* TiIr (space group Cmmm), biaxial ε∥ = +1.5%, (001) plane: r2SCAN meta-GGA maximum first-shell Ir–neighbour separation r_max 3.107 angstrom, out-of-plane strain normal to (001) -0.891 %
* MoIr5 (space group Cmmm): r2SCAN meta-GGA maximum first-shell Ir–neighbour separation r_max 2.825 angstrom